r2SCAN meta-GGA run on monoclinic ordered Ru₈Si₀.₅Ge₀.₅ in C2/m, No. 12 finished: mean bond length at the Ge site for 12-fold coordination = 2.737 Å, mean bond length at the Si site for 12-fold coordination = 2.714 Å